Q: What does HSE06 hybrid DFT give for the (11-20) surface of Zr3NbAl2C2 (P3m1) (8.1 Å film) (remark: doubtful: it includes the strain energy of another functional's geometry)?
A: The surface energy is 2.3 J/m².

Task: estimate the PET-MAD-S 1.6 (machine-learned potential) result for the (10-10) facet of Hf3RhAu2Al3 (No. 189) (17.3 Å film).
Answer: surface energy 2.1 J/m²

Task: estimate the r2SCAN meta-GGA result for the (010) facet of Ag2SnSe3 (No. 44) (18.9 Å film).
Answer: surface energy 0.2 J/m²

Q: What does r2SCAN meta-GGA give for the (100) facet of Zr8Cu (No. 139) (4.7 Å film)?
A: The surface energy is 1.8 J/m².

Task: estimate the r2SCAN meta-GGA result for the (001) facet of Au3InGaSb (No. 11) (8.1 Å film).
Answer: surface energy 0.6 J/m²

Task: estimate the r2SCAN meta-GGA result for the (100) surface of TiMo2Al2 (P4/mbm) (13.5 Å film).
Answer: surface energy 2.8 J/m²

Q: What does HISS give for the (100) facet of YFe2Ge2 (No. 139) (5.9 Å film) (remark: doubtful: it includes the strain energy of another functional's geometry)?
A: The surface energy is 0.8 J/m².

Q: What does r2SCAN-L give for the (101) facet of BiTeS2O (No. 129) (11.3 Å film) (remark: doubtful: it includes the strain energy of another functional's geometry)?
A: The surface energy is 0.4 J/m².

Q: What does DFT (PBEsol) give for the (100) facet of LaRhGa (No. 129) (8.6 Å film)?
A: The surface energy is 1.1 J/m².

Task: estimate the SOGGA result for the (001) facet of Au2Pd3Sn2 (No. 12) (13.0 Å film) (remark: doubtful: it includes the strain energy of another functional's geometry).
Answer: surface energy 1.1 J/m²

Task: estimate the AM05 result for the (100) facet of MgTl2SiSe4 (No. 121) (7.9 Å film).
Answer: surface energy 0.1 J/m²

Task: estimate the vdW-DF-cx result for the (100) facet of yttrium indium oxide (No. 62) (11.6 Å film) (remark: doubtful: it includes the strain energy of another functional's geometry).
Answer: surface energy 1.5 J/m²

Task: estimate the r2SCAN meta-GGA result for the (100) facet of Sc2Zn2Al (No. 127) (10.1 Å film).
Answer: surface energy 1.5 J/m²

Task: estimate the LDA (VWN) result for the (110) surface of Heusler ZrNi2Ga (Fm-3m) (10.7 Å film) (remark: doubtful: it includes the strain energy of another functional's geometry).
Answer: surface energy 1.9 J/m²

Q: What does HSE06 hybrid DFT give for the (100) facet of Mo3CoNi2Si3 (No. 44) (7.4 Å film) (remark: doubtful: it includes the strain energy of another functional's geometry)?
A: The surface energy is 2.0 J/m².

Task: estimate the r2SCAN meta-GGA result for the (001) facet of RbHgSbSe3 (No. 14) (8.4 Å film).
Answer: surface energy 0.2 J/m²

Task: estimate the HSE12 result for the (110) surface of BaSr4Ca8 (C2/m) (5.2 Å film) (remark: doubtful: it includes the strain energy of another functional's geometry).
Answer: surface energy 0.4 J/m²

Q: What does DFT (PBEsol) give for the (10-10) surface of Sr2Cu3Al6 (P-62m) (13.4 Å film)?
A: The surface energy is 0.9 J/m².

Task: estimate the DFT (PBEsol) result for the (010) facet of SrAgBiSe3 (No. 11) (6.3 Å film).
Answer: surface energy 0.6 J/m²

Q: What does HSE06 hybrid DFT give for the (110) surface of PbFe2SnO6 (Pmn21) (8.9 Å film) (remark: not the ground state; doubtful: it includes the strain energy of another functional's geometry)?
A: The surface energy is 0.9 J/m².

Task: estimate the PET-MAD-S 1.6 (machine-learned potential) result for the (11-20) surface of Ti4GaC2Se (P-6m2) (7.8 Å film).
Answer: surface energy 2.1 J/m²

Task: estimate the HSE06 hybrid DFT result for the (100) surface of NiAu5 (C2/m) (8.7 Å film) (remark: doubtful: it includes the strain energy of another functional's geometry).
Answer: surface energy 0.9 J/m²

Q: What does r2SCAN meta-GGA give for the (110) surface of Nb5Mo4Co (P4/mmm) (9.0 Å film)?
A: The surface energy is 2.5 J/m².

Q: What does PET-MAD-S 1.6 (machine-learned potential) give for the (110) facet of Lu5Ir2 (No. 15) (11.6 Å film)?
A: The surface energy is 1.4 J/m².

Q: What does r2SCAN+SOC give for the (100) facet of Y2Sb (No. 129) (6.6 Å film) (remark: doubtful: it includes the strain energy of another functional's geometry)?
A: The surface energy is 1.0 J/m².

Task: estimate the r2SCAN meta-GGA result for the (10-10) facet of BaCu2Al (No. 166) (7.4 Å film).
Answer: surface energy 1.1 J/m²

Q: What does DFT (PBEsol) give for the (311) facet of A15 tungsten (3.6 Å film)?
A: The surface energy is 3.6 J/m².
Experimentally, W (Im-3m) has a mean surface energy of 2.9 J/m² (crystal-vapour).

Q: What does r2SCAN meta-GGA give for the (110) facet of Cs2TaF2Br4 (No. 12) (6.1 Å film)?
A: The surface energy is 0.1 J/m².

Q: What does HSE06 hybrid DFT give for the (110) facet of CdSbSe2I (No. 12) (7.9 Å film)?
A: The surface energy is 0.1 J/m².

Q: What does HSE06 hybrid DFT give for the (11-20) surface of InGaP2 (R-3m) (9.9 Å film)?
A: The surface energy is 0.7 J/m².

Q: What does r2SCAN+rVV10 give for the (100) facet of Pb5Se2Te3 (No. 71) (4.4 Å film) (remark: doubtful: the cells may differ in a second way, such as a distortion that only some of them made, so their differences needn't come from the stated change)?
A: The surface energy is 0.3 J/m².

Q: What does r2SCAN meta-GGA give for the (010) facet of CsSnSb (No. 12) (8.9 Å film)?
A: The surface energy is 0.3 J/m².